According to rev-vdW-DF2, a bilayer of GaSe-type GaInS2 (S-Ga-In-S from the bottom) on ZrS2 midway between AbC AbbA and AbC BccB stacking (sites lettered from the bottom, anions in capitals, strained to a common lattice) (remark: not checked against measurements) has an energy relative to AbC AbbA stacking of 23.77 meV per unit cell, an interlayer separation measured between the facing planes of atoms of 3.125 Å and a Δφ (electrostatic potential in vacuum, above minus below) of -327.1 mV.

At the optB88-vdW//rev-vdW-DF2 level, the reaction SiCl4* → SiCl3* + Cl* on Si-terminated TaSi2(10-12) precovered with 6.5 CH3 per nm² (1.53 nm² cell) (remark: the same calculation in rev-vdW-DF2 missed its lab check on clean surfaces' barriers; the surface itself rearranges; the barrier may be too low, as DFT didn't follow the whole path) shows an E<sub>a</sub> from the adsorbed reactant of 0.68 eV and a transition-state energy relative to the gas-phase reactant of 0.18 eV.

At the TASK on r2SCAN geometries level, AlP (F-43m) with C on 3.12% of the Al sites (7.6×10²⁰ cm⁻³) (periodic array of neutral dopants, at the undoped r2SCAN lattice, no spin-orbit coupling) (remark: not checked against measurements) shows a calculated mean in-gap impurity-band position ⟨E<sub>IB</sub>⟩ − E<sub>VBM</sub> (majority spin) of 1.76 eV, a calculated lowest energy of the dopant-induced majority-spin band in the gap, referenced to the top of the valence band of 1.50 eV, a calculated upper limit of the majority-spin band of impurity gap states above the valence-band maximum (VBM) of 1.83 eV, a filling fraction of the dopant-induced majority-spin band in the gap of 97 %, a C character of the majority-spin in-gap impurity band of 25 % and a degree of localisation of the majority-spin in-gap impurity band on the atoms neighbouring C of 43 %.

At the DD-PBE0 on HSE06 geometries level, Fe on the La site in A-type lanthanum oxide (charge 0, spin 5/2, about C3v symmetry, nucleus: La with 7 O at 2.37 to 2.77 Å, 3.93 Å from the atom with the most spin, mean of 6 alike) (remark: hardly checked against measurements for such a metal; the isotropic part lacks core polarization) shows a ¹³⁹La isotropic hyperfine coupling constant of 2.90 MHz and an anisotropic HF constant b of ¹³⁹La (defined by A∥ = a + 2b) of 0.51 MHz.

At the self-consistent HSE06 on r2SCAN+rVV10 geometries level, tetragonal (P4mm) BaTiO<sub>3</sub>(001) sandwiched between NiO<sub>2</sub>-terminated LaNiO<sub>3</sub>(001) electrodes under short-circuit conditions (single-domain BaO-terminated slab, 17 cation layers thick, cubic perovskite LaNiO<sub>3</sub> constrained to the slab's in-plane lattice, abrupt contacts) (remark: the same calculation in HSE06 missed its lab check; sensitive to spin; a band edge is near the Fermi level in r2SCAN+rVV10, so carriers may spill into the film; a hybrid is unreliable in the metal) shows an n-type Schottky barrier with polarisation pointing away from the interface of 2.70 eV, a conduction-band offset from the electrode Fermi level (P toward the interface) of 1.58 eV, a φ<sub>Bp</sub> at the interface where P points from the electrode into the film of 0.61 eV and a depth of the valence-band maximum below the electrode Fermi level (P toward the interface) of 1.73 eV.

At the LAK on r2SCAN geometries level, an O atom (bonded to 1 In and 2 Ga; to 1 In, 2 Ga and 1 Zn without the defect; 3.14 Å from the defect) at an O vacancy (charge 0; the missing O was bonded to 2 In and 2 Ga; nearest metals Ga at 1.8 Å, In at 1.9 Å, Ga at 2.4 Å, In at 2.6 Å and Ga at 3.4 Å) in amorphous InGaZnO4 of low density (5.53 g/cm³) (remark: such values missed their lab check; a learned potential made the glass) shows a ¹⁷O QCC (C_Q) of 4.47 MHz.

At the optB88-vdW//rev-vdW-DF2 level, SiH<sub>3</sub>SiH<sub>2</sub> on Si-terminated tetragonal MoSi<sub>2</sub>(112) with 4.8 preadsorbed Cl atoms per nm² (in-plane cell area 1.24 nm²) (remark: the same calculation in rev-vdW-DF2 missed its lab check on clean surfaces; the surface itself rearranges; the layer rearranges into a higher form than its reference, and a lower one may exist) shows a formation energy (reference species: SiH<sub>4</sub>(g), H<sub>2</sub>(g)) of -0.45 eV and an E<sub>ads</sub> − E<sub>ads</sub>(clean surface), positive if weaker of 0.49 eV.

According to optB88-vdW//rev-vdW-DF2, PF<sub>2</sub> surface species on a NiAl(100) slab with aluminum termination (remark: the same calculation in rev-vdW-DF2 missed its lab check; an adsorbate has partly split) has a ΔE<sub>f</sub> (vs. HF(g), PH<sub>3</sub>(g), H<sub>2</sub>(g)) of -3.56 eV.

At the ωB97M-V//ωB97X-D3(BJ) level, the protonolysis reaction PtCl₂(CO)₂(g) + PH₃(g) → Pt(PH₂)Cl(CO)₂(g) + HCl(g) (remark: this method missed its lab check on transition metals' reaction enthalpies) shows a ΔH<sub>r</sub>(T = 298 K) of -8.2 kJ/mol, a ΔG<sub>r</sub> at 1 bar and 100 °C of -10.4 kJ/mol, a ΔG<sub>r</sub> at 1 bar and 200 °C of -11.1 kJ/mol, a ΔG<sub>r</sub> at 1 bar and 300 °C of -11.9 kJ/mol and a ΔG<sub>r</sub> at 1 bar and 400 °C of -12.8 kJ/mol.

According to HSE06 hybrid DFT, Ga on the Hf site paired with Si on the Hf site in ordered Hf<sub>0.5</sub>Zr<sub>0.5</sub>O<sub>2</sub> (Pc, no. 7) (polar orthorhombic phase, Hf and Zr in alternate (001) planes, charge 0, spin 1/2, about C1 symmetry, nucleus: Ga with 4 O at 1.89 to 1.96 Å, part of the defect, 2.89 Å from the atom with the most spin) (remark: a lower, rearranged state exists; the isotropic part lacks core polarization) has a smallest-magnitude principal value of the ⁶⁹Ga hyperfine tensor of -5.79 MHz, a ⁶⁹Ga principal hyperfine coupling constant (second largest in magnitude) of -7.02 MHz and a largest-magnitude principal value of the ⁶⁹Ga hyperfine tensor of -7.17 MHz.

At the PBE0-D3(BJ)/SMD//B3LYP-D4 with no outer waters level, the aqueous conversion of [Bi(C2H7NO)(OH)(H2O)3]²⁺ (pentagonal pyramidal, singlet, ligand bound by 1 alcohol OH and 1 amine N, protonated at coordinated alcohol O) to [Bi(C2H6NO)(H2O)4]²⁺ (pentagonal pyramidal, singlet, ligand bound by 1 alcohol O and 1 amine N) (balanced by liquid water; ligand, in any protonation state: ethanolamine) (remark: not checked against measurements) shows a standard free energy change ΔG° at 25 °C of 0.7 kJ/mol.

At the r2SCAN meta-GGA level, a free-standing 1.09 nm thick (001) film of HfSi<sub>2</sub> (hafnium disilicide) (Cmcm, no. 63) (6-layer slab) (remark: this method missed its lab check on elements' work functions) shows an electron work function of 4.32 eV.

At the r2SCAN+rVV10 level, a surface O atom (bonded to 3 Hf, and to W of the adsorbate; 0.8 Å below the adsorbate-free surface's top heavy atom) beside the adsorbed product of the step WF6 → WF5* + F* on pristine monoclinic HfO<sub>2</sub>(-111) (θ = 0.76 nm⁻²) (remark: the product may have lower forms) shows a d<sub>min</sub>(O–Hf) of 2.17 Å, a max. O-Hf bond distance of 2.31 Å and a distance from surface O to the bonded W atom of the adsorbate of 2.00 Å.

At the PBEsol at r2SCAN's lattice level, C on the O site paired with interstitial Cu in alpha-alumina (charge 0, C1 symmetry, local vibrational mode: the 2nd highest of 2) (remark: its lab check passed, but had no case like this; may lie within the host's longitudinal optical band) shows a harmonic wavenumber of 877 cm⁻¹.

According to r2SCAN ΔSCF on r2SCAN+rVV10 geometries, a surface Co atom (bonded to 9 Co, and to 2 C of the adsorbate; 0.1 Å above the adsorbate-free surface's top heavy atom) beside intact adsorbed C2H4 on pristine cobalt (0001) substrate (θ = 1.19 nm⁻²) (remark: about the mean of a spin-split line) has a Co 2p3/2 chemical shift referenced to the substrate's own Co 2p3/2 line of 0.07 eV, an initial-state part of BE(Co 2p3/2) − BE(substrate Co 2p3/2) of -0.08 eV and a final-state (screening) contribution to the Co 2p3/2 binding energy shift from the substrate line of 0.15 eV.

At the harmonic transition-state theory on rev-vdW-DF2 level, the reaction IrCp(CO)2* → IrCp(CO)* + CO* on Ir(111) precovered with 5.0 O per nm² (1.61 nm² cell) (remark: this method missed its lab check on clean surfaces' barriers; an adsorbate's ring lies on the surface, and has nearly left its metal; may be too fast, as any rise to the separated fragments isn't counted) shows a log10 of the forward rate coefficient in s⁻¹ at 200 °C of 7.5, a log10 of the forward rate coefficient in s⁻¹ at 300 °C of 8.5 and a log10 of the forward rate coefficient in s⁻¹ at 400 °C of 9.2.

According to rev-vdW-DF2, AlH3(N(CH3)3) adsorbed on Al-terminated θ-CuAl2(001) precovered with 2.2 hfac per nm² (1.83 nm² cell, hfac: hexafluoroacetylacetonate) (remark: this method missed its lab check on clean surfaces; the surface itself rearranges; the layer rearranges into a lower form than its reference; the layer has a lower arrangement that the search missed; the search may have missed a lower arrangement of the layer) has a chemisorption or physisorption energy (negative if bound) of -2.02 eV.

According to r2SCAN meta-GGA, a free-standing 1.75 nm thick (001) film of TiSi (titanium monosilicide) (Pnma, no. 62) (atomic layers: 28, termination: Si/Ti on both faces, cut 1.13 Å above the next Si/Ti layer, temperature: 300 K, transport direction: [010]) (remark: not checked against measurements) has a ballistic Landauer conductance per width of 5.34 G₀/nm, a specific ballistic conductance G<sub>b</sub>/A of 0.237 ×10¹⁵ S/m², a specific ballistic conductance (G/A) divided by its bulk value of 0.943 and a relative conductivity σ/σ<sub>bulk</sub> (constant-τ approximation, same τ for both) of 0.628.

At the ωB97M-V/SMD//B3LYP-D4 level, the aqueous cleavage of the Ge-O bond of Ge(OH)3-OSiH3 (a cluster model of SiGe's oxide) by HF (2 further explicit waters, etchant at 1 mol/L, associative path) (remark: this method missed its lab check; the change with temperature is unreliable) shows an overall free-energy barrier ΔG‡ (80 °C, largest climb from the reactants or any earlier minimum) of 47.1 kJ/mol and a log10 of the pseudo-first-order Eyring rate constant per bond in s⁻¹ at 80 °C and 1 mol/L etchant of 5.9.

At the optB88-vdW//rev-vdW-DF2 level, Al(CH<sub>3</sub>)<sub>3</sub> adsorbed on Al-terminated γ-TiAl(110) precovered with 17.5 F per nm² (in-plane cell area 1.37 nm²) (remark: the same calculation in rev-vdW-DF2 missed its lab check on clean surfaces; the surface itself rearranges; an adsorbed state may be short-lived; the layer has a lower arrangement that the search missed; the search may have missed a lower arrangement of the layer; may include a further rebuilding of the surface) shows a chemisorption or physisorption energy (negative if bound) of -1.05 eV.

At the ωB97M-V//ωB97X-D3(BJ) level, the gas-phase reaction Ru(C2H5)Cp(CO)2 + Si(CH3)(OSiH3)3 → Ru(CH3)Cp(CO)2 + Si(OSiH3)3(CH2CH3) (second reactant: a molecular model of a methyl; surface modeled: a low-k organosilicate) (remark: not checked against measurements; part of the path wasn't followed, so the barrier may be higher) shows a Δ‡H at 298 K (singlet PES, referenced to separated reactants) of 280.2 kJ/mol.

At the r2SCAN+rVV10 on rev-vdW-DF2 geometries level, an ordered monolayer of the thiol C4H10S (R-SH → RS* + ½ H2, R = butyl) on tetragonal W<sub>2</sub>N of β-Mo<sub>2</sub>N type, bare (001) surface (3.64 molecules/nm², 2 per cell) (remark: not checked against measurements; the uncoated surface has a lower, rebuilt form) shows a per-molecule reaction energy ΔE<sub>r</sub> (from the uncoated surface and gaseous reactant, ΔE<sub>r</sub> < 0 favorable) of -2.68 eV.

At the PBEsol ΔSCF on HSE06 geometries level, an O atom (bonded to 2 Si at 1.63 to 1.64 Å with an angle of 129°; 2.7 Å from the defect's centre; 0.5 Å into the amorphous SiO2 from the interface) at N on C's site with added H (charge 0; 2.1 Å into the 4H-SiC from the interface) in a stack of heterostructure of SiO<sub>2</sub> on 4H-SiC with (11-20) substrate orientation (remark: atoms' shifts narrowly missed their lab check; one small model of the interface) shows a change in the same atom's O 1s binding energy on introducing the defect of 0.22 eV, an O 1s chemical shift due to initial-state effects, relative to the same atom in the defect-free system of 0.03 eV and a contribution of final-state screening to the oxygen 1s XPS shift compared with the same atom without the defect of 0.19 eV.

According to r2SCAN with HSE06 band edges, interstitial Ag in Ta3N5 (Cmcm) (remark: a lower state may be missing; such peaks were too low in GaN) has a PL peak position for radiative electron capture by the +3 charge state of 1.52 eV.